1. monoclinic IrVO5 (C2/c, monoclinic): r²SCAN mean Bader basin volume (Ir) 11.1 Å³, mean Bader basin volume (V) 7.7 Å³, mean Bader basin volume (O) 14.6 Å³
2. orthorhombic Ca2Ga3Ge (Pmm2, orthorhombic): r²SCAN mean Bader basin volume (Ca) 15.1 Å³, mean Bader basin volume (Ga) 25.4 Å³, mean Bader basin volume (Ge) 29.4 Å³
3. tetragonal ScCo2Ga (P4/mmm, tetragonal): r²SCAN mean Bader basin volume (Sc) 9.7 Å³, mean Bader basin volume (Co) 14.6 Å³, mean Bader basin volume (Ga) 14.9 Å³
4. hexagonal AuHf4N3 (P63/mmc, hexagonal): r²SCAN mean Bader basin volume (Au) 24.9 Å³, mean Bader basin volume (Hf) 12.1 Å³, mean Bader basin volume (N) 12.1 Å³
5. rhombohedral AgAl6 (R-3, rhombohedral): r²SCAN mean Bader basin volume (Ag) 21.4 Å³, mean Bader basin volume (Al) 15.4 Å³
6. BaAgScS3 (P21/m): r²SCAN mean Bader basin volume (Ag) 18.1 Å³, mean Bader basin volume (Ba) 26.2 Å³, mean Bader basin volume (Sc) 10.4 Å³, mean Bader basin volume (S) 28.4 Å³
7. monoclinic La6SiP2Se3 (C2/m, monoclinic): r²SCAN+rVV10 mean Bader basin volume (La) 23.1 Å³, mean Bader basin volume (Si) 35.0 Å³, mean Bader basin volume (P) 32.7 Å³, mean Bader basin volume (Se) 34.0 Å³
8. orthorhombic MgCoIn2 (Cmcm, orthorhombic): r²SCAN mean Bader basin volume (Mg) 7.0 Å³, mean Bader basin volume (Co) 20.4 Å³, mean Bader basin volume (In) 24.5 Å³
9. AgGaCr2O8 (P-3): r²SCAN mean Bader basin volume (Ag) 17.6 Å³, mean Bader basin volume (Ga) 6.7 Å³, mean Bader basin volume (Cr) 7.1 Å³, mean Bader basin volume (O) 15.0 Å³
10. rhombohedral Y2MgCo9 (R3m, rhombohedral): r²SCAN mean Bader basin volume (Y) 14.3 Å³, mean Bader basin volume (Mg) 5.9 Å³, mean Bader basin volume (Co) 15.0 Å³
11. monoclinic CsTlSnSe3 (C2/m, monoclinic): r²SCAN+rVV10 mean Bader basin volume (Cs) 38.9 Å³, mean Bader basin volume (Tl) 33.6 Å³, mean Bader basin volume (Sn) 20.8 Å³, mean Bader basin volume (Se) 39.0 Å³
12. monoclinic scandium tellurite (P21/c, monoclinic): r²SCAN mean Bader basin volume (Sc) 8.5 Å³, mean Bader basin volume (Te) 19.4 Å³, mean Bader basin volume (O) 15.2 Å³
13. Sc2Pd3Ga (P-3m1): r²SCAN mean Bader basin volume (Sc) 10.3 Å³, mean Bader basin volume (Pd) 21.3 Å³, mean Bader basin volume (Ga) 15.1 Å³
14. orthorhombic LaCo2GaN (Cmcm, orthorhombic): r²SCAN mean Bader basin volume (La) 19.3 Å³, mean Bader basin volume (Co) 13.6 Å³, mean Bader basin volume (Ga) 16.0 Å³, mean Bader basin volume (N) 12.2 Å³
15. tetragonal MoPd12Sn3 (P4/mmm, tetragonal): r²SCAN mean Bader basin volume (Mo) 13.8 Å³, mean Bader basin volume (Pd) 16.0 Å³, mean Bader basin volume (Sn) 15.6 Å³
16. hexagonal Sr3Ga4Al2 (P-6m2, hexagonal): r²SCAN mean Bader basin volume (Sr) 21.2 Å³, mean Bader basin volume (Ga) 31.1 Å³, mean Bader basin volume (Al) 22.2 Å³
17. Nd3Co13B2 (P6/mmm): r²SCAN mean Bader basin volume (Nd) 17.6 Å³, mean Bader basin volume (Co) 13.0 Å³, mean Bader basin volume (B) 8.5 Å³
18. Rb2Ra2O3 (C2/m): r²SCAN+rVV10 mean Bader basin volume (Rb) 29.2 Å³, mean Bader basin volume (Ra) 33.7 Å³, mean Bader basin volume (O) 18.9 Å³
19. tetragonal Y2NiRh3Ge4 (P-4m2, tetragonal): r²SCAN mean Bader basin volume (Y) 15.4 Å³, mean Bader basin volume (Ni) 13.9 Å³, mean Bader basin volume (Rh) 18.8 Å³, mean Bader basin volume (Ge) 17.4 Å³
20. hexagonal BeMoN2 (P63mc, hexagonal): r²SCAN mean Bader basin volume (Be) 1.6 Å³, mean Bader basin volume (Mo) 10.3 Å³, mean Bader basin volume (N) 11.9 Å³
21. CuSeO3 (C2/m): r²SCAN+U+rVV10 mean Bader basin volume (Cu) 11.6 Å³, mean Bader basin volume (Se) 15.2 Å³, mean Bader basin volume (O) 14.0 Å³
22. tetragonal SrMg2Pt2 (I4/mmm, tetragonal): r²SCAN mean Bader basin volume (Sr) 18.8 Å³, mean Bader basin volume (Mg) 6.6 Å³, mean Bader basin volume (Pt) 37.9 Å³
23. monoclinic NaLa(NH2)4 (Cc, monoclinic): r²SCAN mean Bader basin volume (Na) 9.1 Å³, mean Bader basin volume (La) 20.2 Å³, mean Bader basin volume (N) 19.7 Å³, mean Bader basin volume (H) 4.9 Å³
24. rhombohedral Ni2Fe3Sb(PO4)6 (R3, rhombohedral): r²SCAN+U mean Bader basin volume (Ni) 10.4 Å³, mean Bader basin volume (Fe) 7.4 Å³, mean Bader basin volume (Sb) 8.7 Å³, mean Bader basin volume (P) 2.8 Å³, mean Bader basin volume (O) 15.0 Å³